DFT results

GGA-PBEsol predicts that the band of the antisymmetric Si-O stretch of OH bonded to Si (one mode per cell) on amorphous SiO2 surface with 2.1 trimethylsiloxy and 2.1 OH groups per nm² (1.5 nm² cell) (remark: one small patch, and a learned potential made the glass) has a ⟨d⟩ of the stretching bonds of 1.607 Å. rev-vdW-DF2 gives the band of the Al-O stretch of OH bonded to two Al and Ru (2 modes per cell) at the reacting site after the step Ru(dmbd)(CO)3 → Ru(dmbd)(CO)2* + CO (dmbd = 2,3-dimethylbutadiene) on hydroxylated α-Al2O3(0001), with 15.3 bridging OH per nm² (1.4 nm² cell) (remark: the product may have lower forms) a ⟨d⟩ of the stretching bonds of 1.890 Å. rev-vdW-DF2 gives the band of the C-C stretch of CH bonded to two C and Co (mixed with the bend of CH bonded to two C and Co; the higher in wavenumber of 2 such; 2 modes per cell) at the reacting site after the step CoCp(CO)2 → Co(C5H5)(CO)* + CO* on adsorbate-free Mo(110) (1.1 nm² cell) (remark: the product may have lower forms) a ⟨d⟩ of the stretching bonds of 1.434 Å. rev-vdW-DF2 gives the band of the Ga-O stretch of OH bonded to Ga (one mode per cell) at the reacting site before the step O-SiH2(NHtBu)* + H2O → O-SiH2(OH)* + tBuNH2 (earlier: SiH2(NHtBu)2 binds at O-H and loses NHtBu as tBuNH2) on amorphous InGaZnO4 with a surface OH density of 6.9 nm⁻² (1.2 nm² cell) (remark: one small patch, and a learned potential made the glass) a ⟨d⟩ of the stretching bonds of 1.838 Å. r2SCAN+rVV10 gives the band of the antisymmetric W-F stretch of F bonded to W (one mode per cell) at the reacting site after the step WF5* → WF4* + F* (earlier: WF6 dissociates at its bond to F) on bare Ru(0001) (1.0 nm² cell) (remark: the product may have lower forms) a ⟨d⟩ of the stretching bonds of 1.848 Å and a Cartesian force constant of the bonded pair projected onto the bond axis of 27.4 eV/Å². r2SCAN+rVV10 gives the band of the Si-Si stretch of SiH3 bonded to Si (mixed with the Ge-Si stretch of SiH2 bonded to Ge and Si; one mode per cell) at the reacting site after the step Si2H6(g) → Si2H5* + H* (at two bonded surface atoms (bare Si and bare Ge)) on otherwise hydrogen-terminated Si(110) surface (1.3 nm² cell) (remark: the product may have lower forms) a ⟨d⟩ of the stretching bonds of 2.339 Å, a Cartesian force constant of the bonded pair projected onto the bond axis of 9.5 eV/Å² and a contribution of the assigned motion to the band of 68 %. rev-vdW-DF2 predicts that the band of the Ge-S stretch of SH bonded to Ge (mixed with the Ge-S stretch of S bonded to Ge and Si; 2 modes per cell) at the reacting site after the step S-H* + SiMe3(NMe2) → S-SiMe3* + HNMe2 on Ge(100)-2×1 saturated with one SH and one H per dimer (SH groups aligned on one side of the row) (1.3 nm² cell) (remark: the product may have lower forms) has a ⟨d⟩ of the stretching bonds of 2.267 Å. GGA-PBEsol gives the band of the symmetric Mo-Cl stretch of Cl bonded to Mo (one mode per cell) at the reacting site after the step MoO2Cl2 → MoOCl2* + O* on adsorbate-free Pt(111) (1.1 nm² cell) (remark: the product may have lower forms) a ⟨d⟩ of the stretching bonds of 2.265 Å. GGA-PBEsol predicts that the band of the O-H stretch of OH bonded to two Hf (3 modes per cell) at the reacting site before the step O-H* + O-Hf(OH)3* → (O)2Hf(OH)2* + H2O (earlier: HfCl4 binds at O-H and loses Cl as HCl, then H2O replaces the grafted group's Cl with OH, releasing HCl (three times)) on hydroxylated monoclinic HfO2(-111) slab carrying 2.3 bridging and 2.3 terminal OH groups per square nanometer (1.3 nm² cell) has a ⟨d⟩ of the stretching bonds of 0.978 Å. r2SCAN+rVV10 predicts that the band of the Si-N stretch of NH2 bonded to Hf and Si (the lower in wavenumber of 2 such; one mode per cell) at the reacting site after the step N-H* + N-HfCl3* → (N)2HfCl2* + HCl (earlier: HfCl4 binds at N-H and loses Cl as HCl) on β-Si3N4(0001) (NH2: 6.0 nm⁻², NH: 6.0 nm⁻²) (1.5 nm² cell) (remark: the product may have lower forms) has a ⟨d⟩ of the stretching bonds of 1.781 Å and a Cartesian force constant of the bonded pair projected onto the bond axis of 14.6 eV/Å². GGA-PBEsol gives the band of the Ga-N stretch of NH2 bonded to Ga (one mode per cell) at the reacting site after the step N-H* + SiMe3(NMe2) → N-SiMe3* + HNMe2 on GaN(10-10), with one NH2 on each top Ga and one H on each top N (1.0 nm² cell) (remark: another conformer than in r2SCAN+rVV10; the product may have lower forms) a ⟨d⟩ of the stretching bonds of 1.890 Å.